| crystal | space group | functional | result |
|---|---|---|---|
| K6ZnO4 | P63mc | r²SCAN | number of 3p electrons per potassium atom in filled states 6.0; mean energy of the filled potassium 3p states measured from the valence band edge -13.30 eV; number of 3d electrons per zinc atom in filled states 10; mean energy of the filled zinc 3d states measured from the valence band edge -4.40 eV; number of 2p electrons per oxygen atom in filled states 5.4; mean energy of the filled oxygen 2p states measured from the valence band edge -0.69 eV |
| La2Cu3ZnAl4 | P-4m2 | r²SCAN | imaginary part of the dielectric constant due to interband transitions at 0.5 eV 67; imaginary part of the dielectric constant due to interband transitions at 0.75 eV 39; imaginary part of the dielectric constant due to interband transitions at 1 eV 29; imaginary part of the dielectric constant due to interband transitions at 1.25 eV 20; imaginary part of the dielectric constant due to interband transitions at 1.5 eV 16; imaginary part of the dielectric constant due to interband transitions at 2 eV 15 |
| RuSiY | Pnma | r²SCAN | number of 4d electrons per yttrium atom in filled states 2.1; Y 4d-band center vs. E_F (occupied states) -2.35 eV; number of 4d electrons per ruthenium atom in filled states 7.5; Ru 4d-band center vs. E_F (occupied states) -2.21 eV; number of 3p electrons per silicon atom in filled states 2.8; Si 3p-band center vs. E_F (occupied states) -3.16 eV |
| ZrRhGe | Pnma | r²SCAN | imaginary part of the dielectric constant due to interband transitions at 0.5 eV 25; imaginary part of the dielectric constant due to interband transitions at 0.75 eV 18; imaginary part of the dielectric constant due to interband transitions at 1 eV 30; imaginary part of the dielectric constant due to interband transitions at 1.25 eV 31; imaginary part of the dielectric constant due to interband transitions at 1.5 eV 25; imaginary part of the dielectric constant due to interband transitions at 2 eV 20 |
| Ge2IrMg4Pd | P-6m2 | r²SCAN | L* 77; CIE 1976 a* coordinate 1; CIELAB yellow-blue coordinate b* 4; CIELAB chroma 4 |
| GeV | P2_13 | r²SCAN | enthalpy of formation -0.26 eV per atom |
| brownmillerite Ca2Cr2O5 | - | r²SCAN+U | EFG tensor eigenvalue V_zz for Ca 1.89 ×10²¹ V/m²; calcium electric field gradient (EFG) asymmetry parameter 0.78; modulus of the calcium nuclear quadrupole coupling e²Qq/h 1.86 MHz; highest zero-field quadrupole resonance frequency of the Ca nuclei 0.373 MHz |
| AsNa2NbO6 | C2/c | r²SCAN | enthalpy of formation -2.21 eV per atom |